Calculated properties

## ScAl3C3 [P63/mmc]
DFT-r2SCAN results
minimum aluminum–carbon bond distance d_min: 1.93 angstrom
minimum scandium–carbon bond distance d_min: 2.42 angstrom